DFT results

At the r²SCAN+rVV10 level, a gain peak (mostly the antisymmetric deformation of CH3 bonded to Si) in the infrared difference spectrum (after less before, reacting groups only, field normal to the surface, 20 cm-1 line width) of the step O-H* + SiMe3(NEt2) → O-SiMe2(NEt2)* + CH4 on α-cristobalite SiO2(101) with 4.9 single silanols per nm² (1.6 nm² cell) (remark: not checked against measurements; the product may have lower forms) shows an IR intensity gain per cell, expressed as a single line of equal peak height of 6.5 km/mol.